Within PBEsol+U+V, hexagonal Nb₃TiS₆ in P6₃22 (element: Ti) is found to have a mean U_LR of 5.48 eV, an average metal–ligand intersite Hubbard V from linear response of 0.71 eV and a d-projected weight at the valence-band maximum (VBM) within PBEsol+U+V of 69 %.
SnV3O9 in P-1 (element: V) was studied in PBEsol+U+V, where its mean U_LR equals 6.64 eV, its average metal–ligand intersite Hubbard V from linear response equals 1.52 eV and its d-projected weight at the valence-band maximum (VBM) within PBEsol+U+V equals 42 %.